DFT results

| compound | symmetry | case | theory | remark | result |
|---|---|---|---|---|---|
| InAs | F-43m | anti-phase boundary on the (112) plane, after sliding sideways from the ideal structure, mean of two inequivalent boundaries | LDA on r2SCAN geometries | not checked against measurements; the two boundaries charge each other, so it depends on their spacing | fault energy per unit area 511 mJ/m² |
| bare (110)-oriented molybdenum surface | - | ordered monolayer of the carboxylic acid C12H24O3 (R-COOH → RCOO* + ½ H2, R = 11-hydroxyundecyl), 4.09 molecules per nm², 2 per cell | BEEF-vdW on rev-vdW-DF2 geometries | not checked against measurements; a carboxylate has bent over, and binds through its carbon too | reaction energy per molecule relative to the uncoated surface and gas-phase molecules (negative = favorable) -2.41 eV |
| Na + Pb system (two neutral atoms in free space) | - | lowest electronic state found, relative to the separate atoms | scalar-relativistic Hartree-Fock | not checked against measurements | interatomic potential at 0.6 Å 773.9 eV; interatomic potential at 0.7 Å 462.5 eV; interatomic potential at 0.8 Å 291.9 eV |
| a-InZnO (In:Zn = 1:3) | - | O atom (bonded to 4 Zn; 3.18 Å from the defect) at an O vacancy holding one H (charge +1; as H on metal; the missing O was bonded to 1 In and 3 Zn; nearest metals Zn at 1.9 Å, Zn at 1.9 Å, Zn at 2.5 Å, In at 2.7 Å and In at 3.3 Å) | HSE06 on r2SCAN geometries | such values missed their lab check; a learned potential made the glass; the structure isn't a minimum in HSE06 | nuclear quadrupole coupling constant C_Q of ¹⁷O 2.69 MHz |
| InP | F-43m | CTB on (111), a rotation twin, under 3% tensile strain along the plane's normal, counting the work against that constant stress, repeated every 35 Å | DFT-r2SCAN | not checked against measurements; a shift away from the gap comes only from the repetition | calculated narrowing of the energy gap E$_g$ -0.004 eV; ΔE$_v$ relative to the perfect crystal 0.004 eV; CBM shift relative to the perfect crystal 0.008 eV |
| a-SiOCN (11 at.% H, Si$_{40}$O$_{40}$N$_{18}$C$_{10}$H$_{14}$ supercell) | - | reaction Si-N + HF → Si-F + H-N of one molecule with one Si-N bond, at one 1.73 Å bond picked for a low transition state, with the attacked Si bonded to 3 O and 1 N, and the leaving N to 1 H and 2 Si at angles of 116° and 116° to the bond | transition-state theory on r2SCAN+rVV10 | not checked against measurements; the glass is a bond-switching model; the highest of 2 saddles; no tunnelling or back reaction | log10 of the attempt frequency in s⁻¹ at 900 °C, including the zero-point energy factor 12.5 |
| the aqueous reaction Cl2 + GeH2(GeH3)2 → HCl + GeHCl(GeH3)2 | - | undissociated molecules at 1 mol/L in pure water, no explicit solvent | r2SCAN-D4/SMD//B3LYP-D4 | checked against only a few measurements | reaction free energy at 25 °C -262.0 kJ mol⁻¹ |
| gas-phase dissociation AlMe2(NHtBu)⁺ → AlMe2 + NHtBu⁺ (rearranged) | - | - | ωB97M-V//ωB97X-D3(BJ) | not checked against measurements | D(0 K) 1.44 eV |
| (001)-oriented polar orthorhombic ZrO$_2$ (space group Pca2_1) between short-circuited (110)-oriented molybdenum electrodes | - | 6 cation planes thick, bcc Mo strained to fit the film, abrupt single-domain model, polarization counted from cubic fluorite | r2SCAN+rVV10 | the same calculation in HSE06 missed its lab check; the film is so thin that its interfaces distort its middle | φ$_{Bn}$ at the interface where P points from the electrode into the film 1.41 eV; Φ$_n$ (P pointing toward the interface) 1.30 eV; hole barrier height for polarization directed away from the interface 3.04 eV; hole Schottky barrier height with polarization pointing toward the interface 3.15 eV |
| polar orthorhombic (Pca21) ZrO$_2$ with 12.5% Ce on the cation sites, the dopants filling adjacent cation planes in turn, normal to the b axis | - | stress-free, Zr28Ce4O64 cell | DFT-r2SCAN | not checked against measurements | average ion-clamped dielectric constant ε$_∞$ 5.28 |
| clean NiAl(110) slab | - | surface Al atom (bonded to 6 Ni and 3 Al, and to O of the adsorbate; level with the adsorbate-free surface's top heavy atom; one of 2 alike) beside reacted acetic acid (split into C2H3O (on Al and Ni) and OH (on Al and Ni)), coverage 1.08 per nm² | r2SCAN ΔSCF on r2SCAN+rVV10 geometries | its lab check passed, but had no case like this; its calibration, in a metal, may not carry over; other products may be lower | aluminum 2p3/2 electron binding energy below the Fermi level after calibration against a single experimental peak 72.85 eV |
| amorphous oxide with a metal composition of In:Ga:Zn = 10:1:1 | - | In atom (bonded to 6 O and 1 H; to 6 O without the defect; 2.11 Å from the defect) at interstitial H (charge -1; as H on metal; nearest metals Zn at 1.8 Å, In at 2.0 Å, In at 2.1 Å, Zn at 3.2 Å and In at 3.3 Å) | HSE06 on r2SCAN geometries | such values missed their lab check, which had only other elements; a learned potential made the glass; usually not the lowest form at this charge | ¹¹⁵In quadrupolar coupling constant C_Q -253 MHz |
| wurtzite AlN with Zr on 6.25% of the cation sites and compensating vacancies on 2.08% of the cation sites | - | (0001) film at -1% biaxial strain, one quasi-random Al44Zr3N48 cell, single domain | DFT (LDA) | not checked against measurements | e33 2.13 C m⁻²; e31 -0.74 C m⁻²; e15 -0.40 C m⁻²; e$_{31}$,f -1.52 C m⁻² |
| wz-AlN:Zn,Si with 16.7% Zn and 16.7% Si as percentages of all cation sites | - | (0001) film at 0% biaxial strain, one quasi-random Al32Zn8Si8N48 cell, single domain | r2SCAN+rVV10 | this method missed its lab check | clamped-film piezoelectric coefficient d$_{33}$,f along the film normal 3.07 pm/V |
| beta-Si3N4 | P63/m | Nb on Si's site, in its lowest form at each charge | DD-r2SCAN | not checked against measurements | lowest principal value of the force dipole tensor at defect charge q = +1, Fermi level at the top of the valence band (positive when it dilates the crystal) 10.6 eV; intermediate principal double-force moment of the defect (elastic dipole, positive = expansive), charge +1, Fermi level at the top of the valence band 16.3 eV; largest principal value of the elastic dipole tensor in charge state +1 with the Fermi level at the VBM (positive for lattice expansion) 18.7 eV |
| wz-AlN:Zn,Si with 8.33% Zn and 8.33% Si as percentages of all cation sites | - | stress-free, one quasi-random Al40Zn4Si4N48 cell, single domain | DFT-r2SCAN | not checked against measurements | elastic stiffness constant C$_{11}$ 395 GPa; elastic stiffness constant C$_{12}$ 136 GPa; elastic stiffness constant C$_{13}$ 105 GPa; elastic stiffness constant C$_{33}$ 379 GPa; elastic stiffness constant C$_{44}$ 117 GPa |
| bare CoSi$_2$(111) slab whose topmost trilayer is Si–Co–Si | - | surface Co atom (bonded to 6 Si, and to C and Al of the adsorbate; level with the adsorbate-free surface's top heavy atom) beside intact adsorbed AlEt3, coverage 0.91 per nm² | r2SCAN ΔSCF on r2SCAN+rVV10 geometries | its lab check passed, but had no case like this; at best metastable, as a reacted form is lower | ΔE$_B$(Co 2p3/2) relative to the substrate line -0.08 eV; Co 2p3/2 XPS shift due to initial-state effects, measured from the substrate's own peak 0.15 eV; core-hole screening contribution to the Co 2p3/2 BE shift relative to the substrate signal -0.23 eV |
| gas-phase reaction SnMe3(NiPr2) → SnMe3(NHiPr) + propene | - | - | PBE0-D3(BJ) | not checked against measurements | Δ‡H at 298 K (one step) 243.0 kJ mol⁻¹; Δ‡S (one step, 298 K, 1 bar) -12 J/(mol K) |
| H/Ge(100)-(2×1) with H-Ge-Ge-H dimers | - | etch step (*Ge)2(*GeH)GeH + H2O(g) → (*Ge)2GeH(OH) + *GeH2 (H2O breaking the Ge-Ge dimer bond), 1.28 nm² cell | r2SCAN+rVV10 | not checked against measurements | E$_{ads}$ of the reactant (negative if bound) -0.21 eV; product energy minus the sum of the isolated reactant energies 0.05 eV |
| free-standing (011) slab of polar orthorhombic (Pca21) HfO$_2$ with 6 cation layers | - | polar axis c, bare | r2SCAN+rVV10 | not checked against measurements; includes the effect of the field from its faces' net charge; it may have no barrier to the lower form; only metastable | slab energy in excess of the bulk crystal divided by the total area of both surfaces 2.228 J/m^2; energy with respect to the bulk monoclinic (P21/c) phase 905.5 meV per cation; energy relative to the most stable structure found for this film 201 meV per cation |
| clean Si(001)-2×1 at an in-plane strain of −3.0% | - | reaction Si2H6(g) → SiH3* + SiH3* (dissociative adsorption; the two halves go to facing atoms of two dimer rows) at whichever two nearby dimer atoms give the lowest path (bare Si and bare Si), 2.22 nm² cell | HSE06-D3(BJ)//r2SCAN+rVV10 | r2SCAN+rVV10 missed its lab check on barriers; a state with two lone dangling bonds may have a lower, spin-polarized form | barrier height referenced to the adsorbed state 0.45 eV; ΔE‡ measured from the infinitely separated reactants -0.38 eV; energy barrier of the reverse step 1.81 eV; overall kinetic barrier (largest cumulative energy climb between any state and a later one) 0.45 eV |
| a-InGaO (In:Ga = 1:2) | - | O atom (bonded to 2 In and 1 Ga at 1.87 to 2.15 Å), defect-free, quenched sample 2 | r2SCAN with semicore states | such values missed their lab check; a learned potential made the glass | nuclear quadrupole coupling constant C_Q of ¹⁷O 4.15 MHz |
| Ga-doped 3C-SiC (F-43m) with 3.12% of the Si sites substituted (1.5×10²¹ cm⁻³) | - | periodic array of neutral dopants, at the undoped r2SCAN lattice, no spin-orbit coupling | TASK on r2SCAN geometries | not checked against measurements | relative band velocity at E$_F$ (doped/undoped, with the dopant-array band-folding correction) 0.96; retained spectral weight (unfolded band, Fermi surface) 80 %; Ga contribution to the band at the Fermi level 5.5 %; host band weight on the substitution site before doping (at the Fermi surface) 0.8 % |
| CdTe | F-43m | (111) surface, 18.9 Å slab, with a stepped cut in a cell of 9.27 × 9.27 Å at 60°, on one of the slab's two faces, for the Te atom 1.06 Å below the outermost atom | DFT-r2SCAN | may depend on the slab's thickness | QTAIM atomic charge -0.65 e; nearest Te–Cd separation 2.795 Å |